Calculated properties

Formula  Symmetry  System  Theory  Remark  Result
hydroxylated α-cristobalite SiO$_{2}$(101) (single silanols, 4.9 OH/nm²)  -  surface O atom (bonded to Si, and to Si of the adsorbate; level with the adsorbate-free surface's top heavy atom) beside the adsorbed product of the step O-SiMe2(NMe2)* + O3 → O-SiMe(NMe2)(CH2-OOOH)* (earlier: SiMe2(NMe2)2 binds at O-H and loses NMe2 as HNMe2), adsorbate coverage of 0.61 per nm²  r2SCAN on r2SCAN+rVV10 geometries  the product may have lower forms  Bader charge of O (ground state) -1.63 e; Bader charge of O (with the core hole, counting its charge) -0.91 e
hydrogenated amorphous silicon carbonitride (SiCN:H) with 39% H (modelled as Si36N22C28H54)  -  reaction Si-CH3 + HF → Si-F + CH4 of one molecule with one Si-CH3 bond, at one 1.86 Å bond picked as typical, with the attacked Si bonded to 3 N and 1 C, and the leaving C to 3 H and 1 Si at angles of 109°, 112° and 113° to the bond, in the product  r2SCAN+rVV10  the glass is a bond-switching model  distance from the attacked Si to the molecule's F 1.61 Å
gaseous SnH2Et2  -  name: diethyldihydridotin  ωB97M-V without VV10//ωB97X-D3(BJ)  not checked against measurements  mean static electronic polarizability 13.8 Å³
Ti on the Si site at the (114)[1-10] symmetric tilt grain boundary in C11b WSi$_{2}$  -  Γ = 1/0.82 atoms/nm²  RPBE  not checked against measurements  Rice-Wang change in the work of separation per solute atom (negative if embrittling) (solute left where the cleavage finds it) 0.17 eV
Rh  Fm-3m  jump of one solute Mo atom into a neighboring Rh vacancy, 2.69 Å jump with fractional vector 0, 0.5, 0.5  PBEsol + a wind-force scattering model  the same calculation in r2SCAN missed its lab check; its sign is often wrong in transition metals  electron-wind coefficient K, the wind's effective charge times the resistivity (negative if pushed along the electron flow) (current along the jump) 142 μΩ cm
the reaction SiCl2CH2CHCH2* → CH2CHCH2* + SiCl2* on Si-terminated MnP-type RhSi(011) (axes b < a < c)  -  -  harmonic transition-state theory on rev-vdW-DF2  this method missed its lab check on barriers  log10 of the forward rate constant in s⁻¹ (200 °C) 10.1; log10 of the forward rate constant in s⁻¹ (300 °C) 10.8; log10 of the forward rate constant in s⁻¹ (400 °C) 11.3; log10 of the backward rate constant in s⁻¹ (300 °C, per site at unit coverages) 8.3
bare TiN(100) following bromine adsorption, 8.4 × 10¹⁴ cm⁻² Br added  -  surface unit cell of 0.71 nm²  r2SCAN+rVV10  -  mean Bader charge (added Br bonded to 1 Ti) -0.45 e; mean Br-Ti bond length (added Br bonded to 1 Ti) 2.376 Å
solution-phase equilibrium [MoO$_{2}$(C$_{4}$H$_{4}$O$_{6}$)(OH)(H$_{2}$O)]⁻ ⇄ [MoO$_{2}$(C$_{4}$H$_{3}$O$_{6}$)(OH)(H$_{2}$O)]²⁻ + H⁺ (solvent: water)  -  ligand, in any protonation state: L-tartrate  r2SCAN-D4/SMD//B3LYP-D4 with no outer waters and a literature proton hydration energy  the same calculation in ωB97M-V/SMD missed its lab check; the method's mean absolute error on like measurements is 4.0 log units  pKa at 25 °C 2.9
one Al atom on free-standing single-layer h-BN with a tetravacancy (one N and its three neighbours) having 6 H-terminated rim atoms, one H each  -  adsorption minimum, periodically repeated 74-atom sheet  r2SCAN+rVV10  -  highest filled level relative to the vacuum (on the atom's side) -3.43 eV; lowest empty level relative to the vacuum (on the atom's side) -2.27 eV
amorphous indium gallium zinc oxide (In:Ga:Zn = 10:1:1 in atomic ratio) with interstitial oxygen  -  -  DD-PBE0  a learned potential made the glass; not checked against measurements, and a related check on crystals missed  standard deviation over sites of the transition level (0/-2) 0.17 eV; standard deviation over sites of the transition level above valence band (0/-2) 0.16 eV
Al(acac)Cl adsorbed on Al/Ir-terminated IrAl(110)  -  acac: acetylacetonate  r2SCAN+rVV10//rev-vdW-DF2  the same calculation in rev-vdW-DF2 missed its lab check  formation energy (against Al(s), CH4(g), H2O(g), HCl(g) and H2(g)) 0.27 eV
InGaZnO4  P2/m  S migration by the interstitial mechanism, with its cations ordered, path: the lowest for long-range travel along one line, charge +2  r2SCAN meta-GGA  a rival form or path lies close; not checked against measurements  migration volume (positive if pressure raises the barrier) 2.7 Å³; slope of the migration barrier with tensile biaxial strain in the (001) plane 96 meV/%; slope of the migration barrier with tensile strain under uniaxial stress along [100] 42 meV/%
bare Cu(111)  -  TaCl5 adsorbed on a full inhibitor layer of aniline (bound by aniline → C6H6N* + ½ H2; 5.4 per nm²), less one molecule per cell,, 1.48 nm² cell  rev-vdW-DF2//r2SCAN+rVV10  not checked against measurements  molecular adsorption energy (negative if bound) -0.43 eV
amorphous Si$_{3}$N$_{4}$ surface with 4.3 NH$_{2}$ nm⁻² and 4.3 NH nm⁻²  -  reaction N-H* + TaCl5 → N-TaCl4* + HCl, 1.16 nm² slab cell, gas phase at 10 Pa  transition-state theory on HSE06-D3(BJ)//r2SCAN+rVV10  r2SCAN+rVV10 missed its lab check on sticking probabilities; includes a surface proton's move; its edge-sharing tetrahedra may be unusually reactive; one patch of a glass that a learned potential made; the adsorbed by-product has given its proton to another atom; the slab has a lower form  log10 of the net rate per site in s⁻¹, ignoring competing reactions (150 °C) 1.1; log10 of the net rate per site in s⁻¹, ignoring competing reactions (250 °C) 3.3; log10 of the net rate per site in s⁻¹, ignoring competing reactions (350 °C) 4.0; log10 of the net rate per site in s⁻¹, ignoring competing reactions (450 °C) 4.0
the reaction Ta(CH3)Cl* → TaCl* + CH3* on Al-terminated Al3Ta(110)  -  -  harmonic transition-state theory on optB88-vdW//rev-vdW-DF2  the same calculation in rev-vdW-DF2 missed its lab check on barriers; the saddle has no imaginary mode on a rigid slab  log10 of the forward rate constant in s⁻¹ (200 °C) 4.5; log10 of the forward rate constant in s⁻¹ (300 °C) 5.9; log10 of the forward rate constant in s⁻¹ (400 °C) 6.9; log10 of the backward rate constant in s⁻¹ (300 °C, per site at unit coverages) 8.3
bare zinc-blende ZnS(110)  -  recoil ejection of S from the surface, S knocked outward at 0° to the surface normal, starting 0.01 Å below the highest atom, 3 S-Zn bonds to the substrate, 1.22 nm² supercell at 0 K  r2SCAN+rVV10 on r2SCAN geometries  not checked against measurements  frozen-atom removal energy (to take neutral S far away with every atom frozen) 6.87 eV
gas-phase dissociation AsH2(OiPr)⁻ → AsH(OiPr)⁻ + H  -  -  ωB97M-V//ωB97X-D3(BJ)  not checked against measurements; the ion is at best metastable  dissociation energy at 0 K 1.55 eV
H/Si(100)-(2×1) (1 ML, one H per dimer atom)  -  C atom (in C13H17HfO; bonded to H, 2 C and Hf; one of 8 alike) of the adsorbed product of the step Si-H* + Hf(MeCp)2Me(OMe) → Si-Hf(MeCp)2(OMe)* + CH4, adsorbate coverage of 0.85 per nm²  r2SCAN+rVV10  the product may have lower forms  bond length C-H 1.08 Å; shortest bond length C-C 1.40 Å; longest bond length C-C 1.43 Å; bond length C-Hf 2.50 Å; height above the adsorbate-free surface's top heavy atom 3.3 Å
P21/c HfO$_{2}$ with 3.12% of the cations replaced by Sr, charge-balanced by O vacancies at 1.56% site concentration  -  on a (001) polar-phase template at 0% epitaxial strain, in its own energetically favored orientation, one Hf$_{31}$SrO$_{63}$ quasirandom configuration  GGA-PBEsol  not checked against measurements  mean static permittivity (at fixed strain) 18.3; static permittivity normal to the film (at fixed strain, with its long axis along the film's normal and its twofold axis in the film's plane) 15.6; mean optical permittivity 4.92; lowest principal static permittivity (at fixed strain) 15.2; middle principal static permittivity (at fixed strain) 19.7; highest principal static permittivity (at fixed strain) 20.1
gas-phase EI fragmentation pathway YCl$_{3}$(NH$_{3}$) + e⁻ → YCl$_{2}$(NH$_{3}$) + Cl⁺ + 2e⁻  -  -  CCSD(T)//ωB97X-D3(BJ)  not checked against measurements  thermochemical threshold energy at 0 K 18.59 eV
perovskite SrTiO3 with 1 Ba for Sr in 4 formula units  -  (110) film at -2% biaxial strain, space group Pmm2, pseudocubic axes a ≤ b  r2SCAN+rVV10  not checked against measurements; functionals disagree on how polar it is; for one orientation of the dopants; the cell is polar, so this may be a frozen ferroelectric's response; its symmetry isn't settled; omits the quantum motion that keeps real SrTiO3 non-polar; includes local shifts around the defects  ionic polarization from formal charges 14.1 μC/cm²
Cl⁺ elimination from SeOCl$_{2}$⁺ in vacuum to yield SeOCl  -  -  ωB97M-V//ωB97X-D3(BJ)  not checked against measurements  dissociation energy at 0 K 4.40 eV
Hf$_{0.5}$Zr$_{0.5}$O$_{2}$:(Ge,Ti) in the polar Pca2₁ phase, on 3.12% and 3.12% of cation sites respectively  -  no applied stress, one SQS realization with cell contents Hf$_{15}$Zr$_{15}$GeTiO$_{64}$  r2SCAN+rVV10  not checked against measurements  Hill bulk modulus 193 GPa; Hill shear modulus 105 GPa
amorphous Ga2O3  -  O atom (bonded to 3 Ga; 4.00 Å from the defect) at interstitial H (charge -1; as H on metal; nearest metals Ga at 1.6 Å, Ga at 2.4 Å, Ga at 2.6 Å, Ga at 2.9 Å and Ga at 2.9 Å)  r2SCAN meta-GGA  not checked against measurements; a learned potential made the glass; the structure isn't a minimum in HSE06; usually not the lowest form at this charge; without the cell's charged background, about 0.2 eV higher per unit of positive charge; with the core hole its sign may differ  initial-state O 1s binding-energy shift (relative to its element's mean in the defect-free film) 0.52 eV; initial-state O 1s binding-energy shift (relative to the same atom without the defect) 0.06 eV